Simulation summary

Q: What does ωB97M-V/SMD//B3LYP-D4 give for the aqueous cleavage of the Si-O bond of Si-OH at a corner of the cube Si8O12, whose other corners bear H (a cluster model of SiO2) by water (helped by H3PO4) (3 additional explicit water molecules, 1 M etchant, associative mechanism) (remark: this method missed its lab check)?
A: The electronic energy of the reactant complex relative to the isolated reactants is -51.2 kJ mol⁻¹, the electronic energy change from the isolated reactants to the first TS (silicon–oxygen bond formation and 2 hydrogen transfers) is 20.4 kJ mol⁻¹, the electronic energy change from the isolated reactants to transition state 2 (Si-O bond dissociation) is 0.1 kJ mol⁻¹ and the electronic energy of the product complex relative to the isolated reactants is -42.2 kJ mol⁻¹.

Task: estimate the ωB97M-V/SMD//B3LYP-D4 result for Si-N bond breaking in silicon nitride (modeled by the cluster Si(NHSiH3)(NH2)2-NH2) by an aqueous etchant of HF plus H3PO4 (explicit solvation by 3 extra waters, 1 molar etchant in preassociated form, associative channel) (remark: this method missed its lab check).
Answer: electronic energy of the reactant complex relative to the isolated reactants -82.4 kJ mol⁻¹, electronic energy of TS1 (Si–O bond formation) relative to the isolated reactants -84.2 kJ mol⁻¹, electronic energy of intermediate 1 (adduct) referenced to the infinitely separated reactants -159.7 kJ mol⁻¹, ΔEel of the second saddle point vs. separated reactants, Si-F forms and H transfer -95.4 kJ mol⁻¹, electronic energy of the second reaction intermediate (adduct) measured from the reactants at infinite separation -167.4 kJ mol⁻¹ and electronic energy of the third saddle point (H transfer) relative to the separated-reactant limit -164.9 kJ mol⁻¹

Task: estimate the ωB97M-V/SMD//B3LYP-D4 result for the aqueous cleavage of the Ga-O bond of Ga(OH)2(H2O)-OSn(OH)3 (a cluster model of an oxide of In, Ga, Zn or Sn, such as IGZO or ITO) by water (pure-water hydrolysis, 3 explicit water molecules added) (remark: this method missed its lab check; includes the metal's uptake of water; the metal may hold too few waters; forms with a further bridge, which can be much lower, were left out).
Answer: electronic energy of the reactant complex relative to the isolated reactants -141.2 kJ mol⁻¹, electronic barrier to Ga–O bond scission measured from the separated reactants -96.6 kJ mol⁻¹ and electronic energy of the product complex relative to the isolated reactants -113.2 kJ mol⁻¹

Q: What does ωB97M-V/SMD//B3LYP-D4 give for the aqueous cleavage of the Si-O bond of Si(OH)3-OC2H5 (a cluster model of deposited SiO2) by water (helped by H3PO4) (3 further explicit waters, etchant at 1 mol/L, associative path) (remark: this method missed its lab check)?
A: The electronic energy of the reactant complex relative to the isolated reactants is -47.8 kJ mol⁻¹, the ΔEel(separated reactants → TS1, Si–O formation + H transfer) is -8.1 kJ mol⁻¹, the electronic energy of intermediate 1 (adduct) referenced to the infinitely separated reactants is -14.6 kJ mol⁻¹, the Eel(TS2, H transfer) − Eel(separated reactants) is -5.2 kJ mol⁻¹, the electronic energy of the second reaction intermediate (adduct) measured from the reactants at infinite separation is -14.7 kJ mol⁻¹ and the third-step (Si–O bond scission) transition-state electronic energy relative to the reactants at infinite separation is -13.1 kJ mol⁻¹.